DFT results

Crystal & Space group & Theory & Result \\
\hline
YTaCl₈ (yttrium tantalum chloride) & P2, no. 3 & PBE+D3(BJ) & average Cl nearest-neighbor distance 2.397 angstrom \\
K₂ReI₃Cl₃ & Fmm2, no. 42 & DFT (PBE) & average Cl nearest-neighbor distance 2.367 angstrom \\
HfTiCl8 & P2 & PBE+D3(BJ) & average Cl nearest-neighbor distance 2.339 angstrom \\
Cs₂SiCl₃F₃ & Fmm2, no. 42 & r2SCAN meta-GGA & average Cl nearest-neighbor distance 2.262 angstrom \\
CsGeBr2Cl & Cm & r2SCAN meta-GGA & average Cl nearest-neighbor distance 2.339 angstrom; average Br nearest-neighbor distance 2.568 angstrom \\